Calculations on orthorhombic ZrMo₂O₆ [No. 58] with r2SCAN yield a formation energy of -2.56 eV/atom.